Calculated properties

formula	case	method	remark	result
a-SiO2 with an OH site density of 4.1 sites/nm²	reaction [C5H9O2]* + HfCp(NMe2)3 → NMe2* + [C5H9O2]Hf(C5H5)(NMe2)2 (HfCp(NMe2)3 = (cyclopentadienyl)tris(dimethylamido)hafnium) at a full inhibitor layer of pivalic acid (bound by tBuCOOH + OH* → C5H9O2* + H2O; 2.8 per nm²), 1.45 nm² of surface per supercell	optB88-vdW//r²SCAN+rVV10	not checked against measurements; a spectator ligand has slipped on or left its metal; one patch of a glass that a learned potential made; the slab has a lower form	ΔE‡ relative to the separated reactants 1.03 eV; barrier height measured from the adsorbed state 2.30 eV
a-Al2O3 with an OH site density of 7.2 sites/nm²	reaction O-[C3H9Si]* + MoO2Br2 → O-MoO2Br* + [C3H9Si]Br at a full inhibitor layer of (dimethylamino)trimethylsilane (bound by SiMe3(NMe2) + H* → SiC3H9* + C2H7N; 2.7 per nm²), less one molecule per cell,, 1.11 nm² of surface per supercell	rev-vdW-DF2//r²SCAN+rVV10	not checked against measurements; one patch of a glass that a learned potential made; the slab has a lower form	ΔE‡ relative to the separated reactants 0.33 eV; barrier height measured from the adsorbed state 1.55 eV; E(adsorbed products) − E(separated reactants) -0.71 eV; overall energy change of reaction from isolated reactants to isolated products -0.25 eV
a-HfO2 with an OH site density of 6.7 sites/nm²	reaction OH* + Hhfac → hfac* + H2O (Hhfac = hexafluoroacetylacetone (enol)), 1.19 nm² of surface per supercell	rev-vdW-DF2//r²SCAN+rVV10	r2SCAN+rVV10 missed its lab check on barriers; one patch of a glass that a learned potential made	ΔE‡ relative to the separated reactants -1.15 eV; largest local barrier along the path, from an on-path minimum 0.11 eV
NH2/NH-terminated amorphous Si3N4 (4.3 NH2/nm², 4.3 NH/nm²)	reaction [C2H3O2]* + Ru(PhEt)(Et-chd) → [C2H3O2]Ru(PhEt)* + Et-chd (Ru(PhEt)(Et-chd) = (1-ethyl-1,4-cyclohexadiene)(ethylbenzene)ruthenium) at a full inhibitor layer of acetic acid (bound by AcOH + NH2* → C2H3O2* + NH3; 4.3 per nm²), 1.16 nm² of surface per supercell	ωB97M-V//r²SCAN+rVV10	not checked against measurements; from a constrained structure, not a true saddle; its edge-sharing tetrahedra may be unusually reactive; one patch of a glass that a learned potential made; the products lie above the transition state; the slab has a lower form	ΔE‡ relative to the separated reactants 1.54 eV